First-principles data

revTPSS predicts that TaNi3 (Pmmn) (+2% uniaxial strain along [100]) has a D(E) averaged from about 0.2 eV below to about 0.2 eV above E_F of 0.618 states/eV per atom.